DFT results

cation–anion co-doped tetragonal HfO2 (P42/nmc) with La on 3.12% of cation sites and F on 1.56% of anion sites, no applied stress, one SQS realization with cell contents Hf31LaO63F / r²SCAN+rVV10 / effective number of nearest neighbors of La: 7.7 / mean bond length around La: 2.407 Å / effective number of nearest neighbors of Hf: 6.5 / mean bond length around Hf: 2.133 Å / effective number of nearest neighbors of O: 3.3 / mean bond length around O: 2.138 Å
monoclinic (P21/c) ZrO2 with La on 6.25% of the cation sites and compensating vacancies on 1.56% of the O sites, clamped to the polar phase's (001) plane at +2% biaxial strain, in its own lowest orientation, one quasi-random Zr30La2O63 cell / r²SCAN+rVV10 / effective number of nearest neighbors of La: 6.1 / mean bond length around La: 2.360 Å / effective number of nearest neighbors of Zr: 6.5 / mean bond length around Zr: 2.139 Å / effective number of nearest neighbors of O: 3.3 / mean bond length around O: 2.147 Å
non-polar orthorhombic (Pbcn) HfO2 with La on 6.25% of the cation sites and compensating vacancies on 1.56% of the O sites, with the dopants filling adjacent cation planes in turn, normal to the polar phase's c axis, relaxed lattice, Hf30La2O63 simulation cell / r²SCAN+rVV10 / effective number of nearest neighbors of La: 5.5 / mean bond length around La: 2.361 Å / effective number of nearest neighbors of Hf: 5.8 / mean bond length around Hf: 2.082 Å / effective number of nearest neighbors of O: 2.9 / mean bond length around O: 2.088 Å
antipolar Pbca ZrO2 co-doped with 6.25% La and 6.25% Al on the cation sublattice and charge-compensated by 3.12% vacancies on the O sublattice, no applied stress, one SQS realization with cell contents Zr28La2Al2O62 / r²SCAN+rVV10 / effective number of nearest neighbors of La: 6.8 / mean bond length around La: 2.410 Å / effective number of nearest neighbors of Zr: 6.6 / mean bond length around Zr: 2.141 Å / effective number of nearest neighbors of Al: 5.4 / mean bond length around Al: 1.933 Å
polar orthorhombic (space group No. 29) ZrO2 co-substituted with La (3.12% of cation sites) and Ga (3.12% of cation sites) plus compensating O-site vacancies (1.56% of O sites), no applied stress, one SQS realization with cell contents Zr30LaGaO63 / r²SCAN+rVV10 / effective number of nearest neighbors of La: 6.4 / mean bond length around La: 2.414 Å / effective number of nearest neighbors of Zr: 6.7 / mean bond length around Zr: 2.143 Å / effective number of nearest neighbors of Ga: 4.8 / mean bond length around Ga: 1.968 Å
polar o-HfO2 co-doped on the cation sublattice with La (12.5%) and Nb (12.5%), no applied stress, one SQS realization with cell contents Hf24La4Nb4O64 / r²SCAN+rVV10 / effective number of nearest neighbors of La: 6.8 / mean bond length around La: 2.371 Å / effective number of nearest neighbors of Hf: 6.6 / mean bond length around Hf: 2.136 Å / effective number of nearest neighbors of Nb: 6.0 / mean bond length around Nb: 2.020 Å
tetragonal P42/nmc ZrO2 with La substituting 12.5% of the cation sites and charge-compensating vacancies on 3.12% of the O sites, polar-phase (111) in-plane lattice, ε_∥ = +2%, this phase in its lowest-energy epitaxial orientation, single quasirandom Zr28La4O62 supercell / r²SCAN+rVV10 (remark: the tetragonal cell is distorted, and is tetragonal only on average) / effective number of nearest neighbors of La: 7.6 / mean bond length around La: 2.454 Å / effective number of nearest neighbors of Zr: 6.5 / mean bond length around Zr: 2.154 Å / effective number of nearest neighbors of O: 3.3 / mean bond length around O: 2.172 Å
antipolar Pbca Hf0.5Zr0.5O2 co-doped with 12.5% La and 6.25% Si on the cation sublattice and charge-compensated by 3.12% vacancies on the O sublattice, no applied stress, one SQS realization with cell contents Hf13Zr13La4Si2O62 / r²SCAN+rVV10 / effective number of nearest neighbors of La: 7.1 / mean bond length around La: 2.431 Å / effective number of nearest neighbors of Hf: 6.5 / mean bond length around Hf: 2.130 Å / effective number of nearest neighbors of Zr: 6.3 / mean bond length around Zr: 2.133 Å
t-phase (P42/nmc) Hf0.5Zr0.5O2 with La and Ge dopants on 12.5% and 6.25% of the cation sites and compensating vacancies on 3.12% of the O sublattice, no applied stress, one SQS realization with cell contents Hf13Zr13La4Ge2O62 / r²SCAN+rVV10 (remark: the tetragonal cell is distorted, and is tetragonal only on average; the atoms moved further after the cell was relaxed, which leaves some stress) / effective number of nearest neighbors of La: 7.6 / mean bond length around La: 2.444 Å / effective number of nearest neighbors of Hf: 6.5 / mean bond length around Hf: 2.128 Å / effective number of nearest neighbors of Zr: 6.4 / mean bond length around Zr: 2.138 Å
Pca2₁ HfO2 with 12.5% La on cation sites, compensated by vacancies on 3.12% of O sites, no applied stress, one SQS realization with cell contents Hf28La4O62 / r²SCAN+rVV10 / effective number of nearest neighbors of La: 7.4 / mean bond length around La: 2.442 Å / effective number of nearest neighbors of Hf: 6.4 / mean bond length around Hf: 2.124 Å / effective number of nearest neighbors of O: 3.2 / mean bond length around O: 2.137 Å
monoclinic (P21/c) HfO2 where La and Al occupy 3.12% and 3.12% of the cation sites and compensating vacancies occupy 1.56% of the O sites, no applied stress, one SQS realization with cell contents Hf30LaAlO63 / r²SCAN+rVV10 / effective number of nearest neighbors of La: 5.8 / mean bond length around La: 2.361 Å / effective number of nearest neighbors of Hf: 6.6 / mean bond length around Hf: 2.121 Å / effective number of nearest neighbors of Al: 5.4 / mean bond length around Al: 1.958 Å
antipolar orthorhombic (Pbca) Hf0.5Zr0.5O2 with La on 12.5% of the cation sites, Ce on 6.25% of the cation sites and compensating vacancies on 3.12% of the O sites, stress-free, one quasi-random Hf13Zr13La4Ce2O62 cell / r²SCAN+rVV10 (remark: the antipolar phase is strongly distorted) / effective number of nearest neighbors of La: 7.0 / mean bond length around La: 2.418 Å / effective number of nearest neighbors of Hf: 6.6 / mean bond length around Hf: 2.134 Å / effective number of nearest neighbors of Zr: 6.6 / mean bond length around Zr: 2.150 Å